Simulation summary

compound; case; method; remark; charge-state transition level (3−/1−) referenced to the VBM [eV]; pressure coefficient of ε(-1/-3) − E_V [meV/GPa]; pressure derivative of the (-1/-3) level depth below the conduction-band minimum [meV/GPa]
baddeleyite-type hafnia; magnesium substitutional on hafnium complexed with an indium substitutional on hafnium, most stable configuration of each charge state; r2SCAN; "the pair may not be bound; its two charges lie on unlike sites or axes; not checked against measurements"; 0.88; 13; -7